First-principles data

compound; space group; system; method; remark; result
cubic IrP3 (100)/cubic NaBr (100) heterojunction; -; -; r2SCAN+rVV10 with HSE06 band edges; -; "VBM of IrP3 relative to NaBr 2.09 eV; CBM of IrP3 relative to NaBr -2.56 eV"
cubic SnF3 (100) contacted by tetragonal TaP (101); -; -; r2SCAN+rVV10 with HSE06 band edges; this method failed a lab check: a barrier's change between two metals on one substrate; "n-type barrier height 1.31 eV; p-type barrier height 2.66 eV"
trigonal SrGeTeO6 (11-20)/rhombohedral LiCoO2 (10-14) heterojunction, coincidence cell 2; -; -; r2SCAN+rVV10 with HSE06 band edges; -; "VBM of SrGeTeO6 relative to LiCoO2 -1.93 eV; CBM of SrGeTeO6 relative to LiCoO2 -0.935 eV"
Nb5Al2C3; R-3m; (0001) surface plane; DFT-r2SCAN; -; specific surface energy 2.49 J m⁻²
cubic RbCl (100) with a rock-salt LiF (100) overlayer; -; -; r2SCAN+rVV10; -; "work of separation 0.235 J m⁻²; shortest distance across the interface 2.61 Å; interfacial dipole shift -0.308 eV"
Fddd TiSi2(001) on F-43m InP(110); -; -; r2SCAN+rVV10 with HSE06 band edges; this method failed a lab check: a barrier's change between two metals on one substrate; "n-type barrier height 0.603 eV; p-type barrier height 0.779 eV"
F-43m InAs(110) on I-42d CuGaTe2(110); -; -; r2SCAN+rVV10 with HSE06 band edges; -; "VBM of InAs relative to CuGaTe2 -0.177 eV; CBM of InAs relative to CuGaTe2 -1.09 eV"
two-layer TiTe3 slab; -; -; r2SCAN+rVV10; -; "normal stiffness 57.2 GPa/nm; in-plane interlayer spring constant per unit area (k_∥) 13.2 GPa/nm; vdW gap between facing atomic planes 3.35 Å"
orthorhombic Sr2Si (001)/cubic SrS (100) heterojunction; -; -; r2SCAN+rVV10 with HSE06 band edges; -; "VBM of Sr2Si relative to SrS 2.79 eV; CBM of Sr2Si relative to SrS 0.169 eV"
rhombohedral KHoS2 (10-14)/cubic BaSnO3 (100) heterojunction; -; -; r2SCAN+rVV10 with HSE06 band edges; 4f levels left out; "VBM of KHoS2 relative to BaSnO3 2.05 eV; CBM of KHoS2 relative to BaSnO3 2.64 eV"
P63/mmc MoSe2(0001) on R-3m RbLaO2(0001); -; -; r2SCAN+rVV10 with HSE06 band edges; -; "VBM of MoSe2 relative to RbLaO2 -0.278 eV; CBM of MoSe2 relative to RbLaO2 -3.62 eV"
K(110) on BaO-ended BaTiO3(001) (cubic perovskite structure); -; -; r2SCAN+rVV10; -; interfacial spacing d 2.78 Å